Simulation summary

gas-phase ion-pair formation e⁻ + Hf(NMe2)(OMe) → Hf(OMe)⁺ + NMe2⁻ + e⁻ / CCSD(T)//ωB97X-D3(BJ) (remark: not checked against measurements; spin-contaminated) / thermochemical threshold energy at 0 K: 9.60 eV
the gas-phase dissociative ionization e⁻ + CF3CH=CHF → CF3CHCF⁺ (rearranged) + H + 2 e⁻, parent molecule: (E)-1,3,3,3-tetrafluoropropene / CCSD(T)//ωB97X-D3(BJ) / thermochemical threshold energy at 0 K: 11.95 eV